Calculated properties

| Crystal | Symmetry | Case | Functional | Remark | Result |
|---|---|---|---|---|---|
| tetragonal ordered Hf0.25Zr0.75O2 | P-4m2 | niobium on the zirconium site (Nb_Zr) (site 2 of 2), 1 in 12 | DFT-PBEsol | - | substitutional energy 3.37 eV |
| Sc4Al3Ru | Im-3m | - | DFT-PBE | - | ΘD (elastic) 462.8 K |
| Pt3Cd | Pm-3m | (111) surface, 4.6 Å film | DFT (r2SCAN) | - | mean distance to the closest neighbouring atom 2.752 Å; slab thickness between the outermost nuclei 3.025 Å; shortest interatomic contact 2.711 Å |
| ZnGeFe4O8 | F-43m | - | RPBE | - | electronic DOS in a window of about ±0.4 eV centered on the Fermi energy 0.416 states/eV per atom; spin polarization near the Fermi level -76.72 %; largest on-site spin moment 3.782 Bohr magnetons |
| cubic ordered CdTe0.75Se0.25 | P-43m | iodine on the selenium site (I_Se), 1 in 4 | DFT-PBEsol | - | cell parameter a 6.450 Å; average bond length at the dopant site (4 nearest neighbors) 3.062 Å; volumetric strain based on volume per atom 2.731 % |
| monoclinic TaAlO4 | P2/c | molybdenum on the tantalum site (Mo_Ta), 1 in 4 | PBE0@PBE | - | theoretical gap between the highest occupied and lowest unoccupied levels 2.558 eV; net spin magnetisation per cell 1 Bohr magnetons; largest on-site spin moment 0.771 Bohr magnetons |
| AlNb4C3 MAX phase | - | - | DFT (r2SCAN) | - | electronic DOS in a window of about ±0.4 eV centered on the Fermi energy 0.307 states/eV per atom |
| trigonal ordered Sn0.2Si0.8C | P3m1 | neutral silicon vacancy (V_Si) (site 4 of 4), 30-atom cell | hybrid DFT (HSE06) | doubtful: the moment doesn't fit the electron count, so bands are partly filled on this k-mesh | net spin magnetisation per cell 1.111 Bohr magnetons; largest on-site spin moment 0.370 Bohr magnetons |
| cubic SnTa6Sb | Pm-3 | - | DFT-PBE | - | E_f -0.06 eV atom⁻¹ |
| tetragonal Ge2SiN4 | I-42d | neutral silicon vacancy (V_Si), 28-atom cell | PBE+D3(BJ) | - | net spin magnetisation per cell 4.001 Bohr magnetons; largest on-site spin moment 0.497 Bohr magnetons |
| tetragonal Pb3SnO4 | I4mm | - | PBE0@PBE | - | theoretical smallest valence-to-conduction band gap at the same k-point 3.300 eV |
| face-centered cubic Ba | - | (111)-oriented surface, 10.7 Å film | DFT (r2SCAN) | - | surface formation energy 0.32 J/m^2 |
| trigonal HfSeTe | P3m1 | two-dimensional crystal, 5 layers | PW91 | - | electronic DOS in a window of about ±0.2 eV centered on the Fermi energy 0.214 states/eV per atom |
| trigonal Ge2SbAlTe5 | P3m1 | neutral interstitial fluorine (F_i), 36-atom cell | rev-vdW-DF2 | - | displacement d_max of the most displaced host atom 0.890 Å |
| hexagonal SnCu3 | P6_3/mmc | neutral copper on the tin site (Cu_Sn), 24-atom cell, Cu-rich | PET-MAD-S 1.6 (machine-learned potential) | - | defect formation energy 0.41 eV |
| rhombohedral Sn4C3Ge | R3m | (11-20)-oriented surface, 7.5 Å film | DFT (r2SCAN) | - | electron affinity 4.17 eV |